DFT results

Compound & Space group & Method & ΔE_f [eV/atom] \\
\hline
Sc4YN5 & C2/m & GGA-PBEsol & -2.01 \\